Simulation summary

Q: What does r2SCAN+rVV10 give for a (001) slab of CaNi2As2 (I4/mmm) (no spin)?
A: The E_surf is 1.1 J/m^2.

Q: What does r²SCAN give for a (0001) slab of LiNb2Se4 (P-3m1)?
A: The workfunction is 5.6 eV.

Q: What does r²SCAN give for Ra2ZnMoO6 (Fm-3m)?
A: The net magnetic moment μ is 0.0 μB per atom.

Q: What does PBEsol give for Si: silicon with 1 B, 1 N and 2 H added, and 1 Si removed, structure b0ebb1?
A: The total energy change from the initial state is -0.48 eV.